{"formula": "ZrIn", "sg": "P4/mmm", "xc": "r²SCAN+rVV10", "modulus of rigidity [GPa]": 57, "tensile modulus [GPa]": 145}
{"formula": "orthorhombic Hf(SO4)2", "sg": "Pnma, no. 62", "case": "temperature: 300", "xc": "Boltzmann equation in the hybrid HSE06", "direction-averaged lattice thermal conductivity κ_lat at 300 K from the HSE06 phonon BTE [W m-1 K-1]": 1.30, "smallest eigenvalue of κ_lat (HSE06, phonon BTE, T = 300 K) [W m-1 K-1]": 1.13, "HSE06 Boltzmann-transport lattice thermal conductivity anisotropy (highest/lowest direction) at 300 K": 1.39, "mean relative phonon linewidth at 300 K (BTE, HSE06) [%]": 7.36, "κ_C/(κ_P + κ_C) at 300 K (phonon BTE, HSE06) [%]": 41.17}
{"formula": "TaN", "sg": "P-62m", "case": "(10-10) surface", "xc": "r²SCAN", "surface formation energy [J m⁻²]": 3.28}
{"formula": "ZnInON", "sg": "Pmc21", "xc": "r²SCAN", "computed energy band gap [eV]": 0.20}
{"formula": "tetragonal Ta-Zn-Ga compound TaZnGa2", "sg": "P4/mmm, no. 123", "xc": "r²SCAN", "enthalpy of formation [eV per atom]": -0.09}
{"formula": "orthorhombic CaBiTaO5 (calcium bismuth tantalum oxide)", "sg": "Pbca, no. 61", "xc": "r²SCANh", "magnetization M [μ_B/atom]": 0.00}
{"formula": "orthorhombic K2PdS2 (potassium palladium sulfide)", "sg": "Immm, no. 71", "xc": "r²SCAN+rVV10", "compression modulus [GPa]": 41}
{"formula": "cubic Cu", "sg": "Fm-3m, no. 225", "xc": "r²SCAN+rVV10", "modulus of rigidity [GPa]": 60, "tensile modulus [GPa]": 162, "measured": "shear modulus = 48 GPa (polycrystal, 293 K), Young's modulus = 117 GPa (bulk material)"}